Calculated properties

Formula & Symmetry & System & Functional & Remark & Result & experiment \\
\hline
stishovite (O$_{2}$Si) & P4$_{2}$/mnm & (110)-oriented surface, t$_{film}$ = 6.0 Å & SevenNet-0 (machine-learned potential) & - & E$_{surf}$ 0.93 J/m^2 & O2Si (amorphous, fused silica): mean surface energy 0.3 J/m² (approximate, solid-vapour) \\
chalcopyrite MgSiAs2 & I-42d & neutral As vacancy, 32-atom cell, from the pure elements & r²SCAN & - & formation energy 3.15 eV & - \\
C15 Cu$_{2}$Mg & - & $\mathrm{Li_{Cu}}$ center, 1/16 substitution & RPBE & doubtful: it includes the strain energy of another functional's geometry & ΔE$_{sub}$ 0.24 eV & - \\
(001) α-SiZr surface & Pnma & t$_{film}$ = 5.3 Å & PBEsol & - & work function 4.03 eV & - \\
(110) L10 PdPt surface & P4/mmm & t$_{film}$ = 17.5 Å & PBEsol & - & E$_{surf}$ 2.12 J/m^2 & - \\
Cs2HfCl6 & Fm-3m & (111) surface, 11.9 Å film & MACE-MPA-0 (machine-learned potential) & - & E$_{surf}$ 0.07 J/m^2 & - \\
KNi2Se2 & I4/mmm & neutral Ni-on-Se antisite, 25-atom cell & LDA & doubtful: the average over energy may be far from the value at the Fermi level itself, and can even change the other way & near-Fermi-level density of states (DOS, window half-width ≈ 0.4 eV) 1.067 states/eV per atom & - \\
CaF2-type Al$_{2}$Pt & - & neutral $\mathrm{V_{Pt}}$ center, 48-atom supercell, Pt-rich conditions & PBE & - & formation energy 3.51 eV & - \\
C$_{2}$TaZr & P4/mmm & - & PBE & - & volume 12.0 Å3/atom & - \\
Ni5Au7AgIn3 & Amm2 & As substituting for In (next to 10 Au and 2 Ni), 1 in 6 & PBEsol & - & ΔE$_{sub}$ 1.08 eV & - \\
GeMg$_{4}$O$_{8}$Si & Ima2 & - & MACE-MPA-0 (machine-learned potential) & - & compression modulus 149 GPa & - \\
Ta5NbN6 & P-6 & neutral N vacancy, 36-atom cell, from the pure elements & PBEsol & - & formation energy 3.67 eV & - \\
(100) beta-AgMgSb surface & - & t$_{film}$ = 8.9 Å & PBE & - & E$_{surf}$ 0.42 J/m^2 & - \\
AgBiP$_{2}$Se$_{6}$ & R$\bar{3}$ & sheet, layer count 2 & PBE+D3(BJ) & - & ionization potential (IP) 5.43 eV & - \\
CdS$_{2}$Zn & P3m1 & neutral $\mathrm{Cd_{Zn}}$ center (site 2 of 2), 32-atom cell, chemical potentials of the pure elements & vdW-DF-cx & - & formation energy 0.22 eV & - \\
(100) FeB-type HfSi surface & Pnma & t$_{film}$ = 6.8 Å & PBEsol & - & near-Fermi-level density of states (DOS, window half-width ≈ 0.2 eV) 0.491 states/eV per atom & - \\
(110) TaW surface & Pm$\bar{3}$m & t$_{film}$ = 9.2 Å & PBE & - & calculated electronic band gap 0.00 eV & - \\
(111) L12 Co$_{3}$Ta surface & Pm$\bar{3}$m & t$_{film}$ = 4.2 Å & PBE & - & near-Fermi-level density of states (DOS, window half-width ≈ 0.2 eV) 1.972 states/eV per atom & - \\
SiTi & - & (010) film, ca. 12 Å thick, outermost titanium exchanged for zirconium & PBEsol & - & work function 3.27 eV & - \\
(11$\bar{2}$0) AlAs$_{3}$GaIn surface & P3m1 & t$_{film}$ = 8.3 Å & PBE+D3(BJ) & doubtful: it includes the strain energy of another functional's geometry & E$_{surf}$ 0.74 J/m^2 & - \\
CdS$_{5}$Zn$_{4}$ & I$\bar{4}$m2 & - & PBE & without LO-TO splitting & highest-frequency Γ mode without LO–TO splitting 317 cm^-1 & - \\
(001) Ru surface & Fm$\bar{3}$m & t$_{film}$ = 7.5 Å & EAM (force field) & - & E$_{surf}$ 2.86 J/m^2 & - \\
Ga$_{5}$InTe$_{6}$ & Cm & sheet, layer count 2 & r2SCAN+D3(BJ) & - & avg. NN distance r$_{NN}$ 2.575 angstrom; out-of-plane distance between the outermost atoms 13.62 angstrom; mean layer spacing 8.578 angstrom & - \\
Nb4SiTe4 & Pbam & sheet, 1 layer & PBE+D3(BJ) & - & electron affinity (EA) 4.71 eV & - \\